First-principles data

Cu2Ga2S3Te [C2], Hg substituting for Ga, 1 in 8 by HSE06 => computed maximum gap around the Fermi energy 1.513 eV, computed energy gap between occupied and unoccupied states 0.000 eV